DFT results

Task: estimate the r²SCAN+rVV10 result for tetragonal In₂SnTe [#122].
Answer: formation energy -0.20 eV per atom